alpha-quartz silicon(IV) oxide, Pt interstitial defect, charge +2, atom: O with 2 Si at 1.69 Å and 1 Pt at 2.00 Å, 2.0 Å from the defect by PBEsol ΔSCF on r²SCAN geometries (remark: such values missed their lab check) -> binding-energy shift of the O 1s photoemission peak from its position in the defect-free material 3.38 eV
a-InGaZnO$_{4}$, O atom (neighbours Zn at 1.89 Å (which has 4 O), Zn at 1.90 Å (4 O), In at 2.08 Å (5 O); 3.85 Å from the defect) at an O vacancy holding one H (charge -1; as H on metal; the missing O was bonded to 3 In and 1 Ga; nearest metals Ga at 2.0 Å, Ga at 2.2 Å, In at 2.3 Å, In at 2.3 Å and In at 2.9 Å) by r²SCAN ΔSCF (remark: not checked against measurements; a learned potential made the glass; metals trap two of the electrons, and in HSE06 such forms are almost never as stable as charge +1; includes a lasting rearrangement of the glass; without the cell's charged background, about 0.2 eV higher per unit of positive charge) -> O 1s core-level shift (CLS) from the mean O binding energy in the pristine film -0.37 eV